First-principles data

[MACE-MPA-0 (machine-learned potential)] β-silicon carbide: total-energy difference E − E_R3m = -1.40 meV/atom